Computed values

| Formula | Space group | Case | Theory | Result |
|---|---|---|---|---|
| Au2AgCa2 | Immm, No. 71 | (101)-oriented surface | r²SCAN | work function 2.9 eV |
| GaMn7Na32O32 | P1, No. 1 | - | r2SCAN+U | atomic volume 13 Å3/atom |
| Al7GaMg16Ag8Te32 | I-42m, No. 121 | - | HSEsol | calculated bandgap energy 2.5 eV |
| CdZn4Te5 | P3m1 | - | r²SCAN | high-frequency dielectric constant ε_∞ (r2SCAN) 7.63 |
| Al2Mg6Sr | P4/mmm, No. 123 | (112)-oriented surface | r2SCAN+rVV10 | work function 3.8 eV |
| AuSbN2 | I-42d, No. 122 | - | r²SCAN | atomic volume 16 Å3/atom |
| Zn2NiTi3 | P4mm, No. 99 | (110)-oriented surface, no spin | r2SCAN+rVV10 | surface energy γ 2.2 J/m^2 |
| Ru2La3B2N3 | I4/mmm, No. 139 | - | r²SCAN | shear modulus 66 GPa; modulus of elasticity 175 GPa |
| BiPb2AsTe2 | C2/c, No. 15 | - | r2SCAN+rVV10 | shear modulus 31 GPa; modulus of elasticity 76 GPa |
| Mn2FeTaO6 | R3 | - | r2SCAN+U | shear modulus 64 GPa; modulus of elasticity 171 GPa |
| monoclinic monocalcium gallate | - | - | an optimally tuned hybrid with spin-orbit coupling | calculated bandgap energy 6.1 eV |
| scandium(III) selenite | P6_3/m, No. 176 | - | r2SCAN+rVV10 | STH binding energy 0.746 eV; position of the hole polaron level relative to the valence band edge 1.95 eV |
| BeAg2SiTe4 | I-4, No. 82 | - | HSE | hole Fermi surface complexity factor (HSE06) 0.9; smallest principal hole effective mass (HSE06) 0.28 m_e; maximum effective mass of holes over all directions with the HSE06 hybrid functional 0.51 m_e; minimum vertical separation between the two highest valence bands near the VBM (HSE06) 0.14 eV; assured hole Fermi surface complexity factor (HSE06) 0.9; assured hole DOS mass m_dh calculated with the HSE06 hybrid functional 0.39 m_e |
| Ba3K2Br8 | C2, No. 5 | no spin | r²SCAN | enthalpy of formation -2.3 eV atom⁻¹ |
| BeZnSi2As4 | I-4 | start: r²SCAN | GW (G₀W₀@r2SCAN) | calculated bandgap energy 2.0 eV |
| IrTi3Sr4O12 | P4/m, No. 83 | - | HSE | calculated bandgap energy 1.5 eV |